First-principles data

[r2SCAN meta-GGA] amorphous InGaZnO4 of low density (5.53 g/cm³), O atom (bonded to 2 In and 2 Zn; 2.86 Å from the defect) at interstitial H (charge -1; as H on metal; nearest metals In at 1.9 Å, In at 2.0 Å, Zn at 2.2 Å, Ga at 3.2 Å and Zn at 3.3 Å) (remark: not checked against measurements; a learned potential made the glass; usually not the lowest form at this charge; without the cell's charged background, about 0.2 eV higher per unit of positive charge; with the core hole its sign may differ): O 1s binding energy shift in the initial-state approximation, relative to the O mean in the pristine film = -0.04 eV, ΔEB(O 1s, initial state) with respect to the same site in the defect-free cell = -0.22 eV